Simulation summary

* NaLiVF$_6$ (P1, #1): PBE+U energy of formation -3.1 eV/atom
* NbTiCN (Cm): DFT-PBEsol energy of formation -1.2 eV/atom
* AlGaSe$_3$ (R32, #155): DFT (LDA) energy of formation -0.7 eV/atom
* AlLuO$_3$ (P3m1, #156): DFT-PBE energy of formation -3.1 eV/atom
* Na$_6$CSe (P$\bar{6}$m2, #187): DFT-PBE (remark: doubtful: it includes the strain energy of another functional's geometry) energy of formation 0.1 eV/atom
* SrCaTiSnO$_6$ (Pmmm, #47): DFT-r2SCAN (remark: doubtful: it includes the strain energy of another functional's geometry) energy of formation -2.9 eV/atom
* K$_6$MnTe$_4$ (P6$_3$mc, #186), ferromagnetic: DFT-PBEsol energy of formation -0.9 eV/atom
* Mo$_4$AlSe$_8$ (F$\bar{4}$3m, #216): DFT-PBE energy of formation -0.6 eV/atom